Task: estimate the optB86b-vdW result for orthorhombic NiCu4La (#65).
Answer: density of states N(E) averaged over approximately E_F ± 0.4 eV 0.546 states/eV per atom and excess enthalpy over a mechanical mixture of P6/mmm LaNi5 and P6/mmm LaCu5 -19.21 meV atom⁻¹

Task: estimate the MACE-MPA-0 (machine-learned potential) result for the (110) surface of orthorhombic WTiSi4 (#22) (4.0 Å film).
Answer: surface formation energy 1.9 J/m2

Task: estimate the DFT-PBE result for the (110) surface of MoSi2-type PdTi2 (6.6 Å film).
Answer: density of states N(E) averaged over approximately E_F ± 0.2 eV 1.766 states/eV per atom

Task: estimate the DFT-PBEsol result for NaZnF3 (Pm-3m) (remark: doubtful).
Answer: harmonic mean of the directional hole effective masses 1.202 m_0

Task: estimate the vdW-DF-cx result for monoclinic ordered Ga0.5Al1.5BN3 (#8) (remark: doubtful: it includes the strain energy of another functional's geometry).
Answer: ΔH_f -1.1 eV atom⁻¹

Task: estimate the DFT-PBE result for Se_As (site 3 of 3) in triclinic ordered AlAs0.5Sb0.5 (#1) (1 in 6).
Answer: lattice constant a 4.270 Å, b-axis lattice constant 7.346 Å, lattice parameter c 11.15 Å, average distance from the dopant site to its 4 nearest neighbors 2.649 Å and change in average atomic volume 0.988 %

Task: estimate the SevenNet-0 (machine-learned potential) result for BiSi2NbO8 (I-4m2).
Answer: second-order elastic constant C44 36.12 GPa, ν_H 0.367, polycrystalline longitudinal sound velocity 6.733 km/s, transverse wave speed c_T in a polycrystalline solid 3.090 km/s and Debye temperature (elastic) 453.4 K

Task: estimate the r²SCANh result for V_P^{×} (site 1 of 7) in rhombohedral In6GaP7 (#160) (42-atom cell).
Answer: computed max. energy gap near E_F 0.340 eV, computed E_LUMO − E_HOMO 0.000 eV and largest on-site spin moment 0.070 μB

Task: estimate the hybrid DFT (HSE06) result for monoclinic GaAlFeMnF10 (#8).
Answer: magnetization M 0.6 μB/atom

Q: What does DFT-PBEsol give for the (0001) surface of hexagonal Al3Lu (#194) (6.9 Å film)?
A: The surface formation energy is 1.3 J/m2.

Q: What does DFT-PBEsol give for the (110) surface of NaBi (P4/mmm) (4.8 Å film)?
A: The density of states N(E) averaged over approximately E_F ± 0.2 eV is 0.325 states/eV per atom.

Task: estimate the DFT (LDA) result for the (111) surface of Cu3Au-type Pt3Mn (4.4 Å film).
Answer: density of states N(E) averaged over approximately E_F ± 0.2 eV 1.219 states/eV per atom, spin polarisation in the vicinity of the Fermi level 11.73 % and largest on-site spin moment 3.667 μB

Q: What does DFT-PBE give for trigonal ZnBeO2 (#156)?
A: The computed max. energy gap near E_F is 1.135 eV and the computed E_LUMO − E_HOMO is 1.135 eV.

Task: estimate the rev-vdW-DF2 result for Bi_Te in trigonal ordered HfSSe0.5Te0.5 (#156) (1 in 4) (remark: doubtful).
Answer: density of states N(E) averaged over approximately E_F ± 0.4 eV 0.243 states/eV per atom

Task: estimate the RPBE result for the (110) surface of cubic SnFe3 (#225) (4.2 Å film).
Answer: work function φ 4.1 eV

Task: estimate the BLYP result for BiInAsSb (R3m).
Answer: density of states N(E) averaged over approximately E_F ± 0.4 eV 0.576 states/eV per atom

Q: What does hybrid DFT (HSE06) give for the (010) surface of orthorhombic ordered Sc0.8In0.2N (#71) (6.8 Å film)?
A: The E_vac − E_VBM is 4.3 eV.

Task: estimate the PBE+D3(BJ) result for a sheet of Zr2TiS3Se3 (R3) (1 layer).
Answer: E_vac − E_VBM 5.6 eV

Q: What does Stillinger-Weber (force field) give for the (110) surface of zinc-blende CdS (#216) (12.6 Å film)?
A: The surface formation energy is 0.9 J/m2.

Task: estimate the LAK result for C_Ge (next to 1 Si and 3 Sn) in rhombohedral ordered Sn0.25Si0.25Ge0.5 (#160) (25% C).
Answer: density of states N(E) averaged over approximately E_F ± 0.4 eV 0.076 states/eV per atom

Q: What does PW91 give for the (010) surface of Ga (Cmce) (15.3 Å film) (remark: doubtful)?
A: The density of states N(E) averaged over approximately E_F ± 0.2 eV is 0.478 states/eV per atom.

Task: estimate the DFT (r2SCAN) result for Zr_Ti in cubic ordered Hf0.75Ti0.25N (#221) (1 in 4) (remark: doubtful: it includes the strain energy of another functional's geometry).
Answer: substitutional energy -0.1 eV

Q: What does DFT (LDA) give for Pt_Ni in rhombohedral NiRu (#166) (under -0.8% of biaxial strain in the (0001) plane ({111} on the underlying cubic axes), 12.5% Pt)?
A: The density of states N(E) averaged over approximately E_F ± 0.4 eV is 1.298 states/eV per atom.

Task: estimate the MACE-MPA-0 (machine-learned potential) result for Ga2AlInSb4 (Pm).
Answer: atomic volume 31 Å³ per atom